Mg segregated at the Σ9 (221)[1-10] symmetric tilt grain boundary in fcc Ir (lowest-energy site, one solute atom per 0.89 nm²) was studied in r2SCAN meta-GGA, where its shortest Mg-Ir distance from the solute equals 2.69 Å, its Bader charge of solute Mg equals 1.65 e and its V_Vor(Mg solute) equals 14.6 Å3.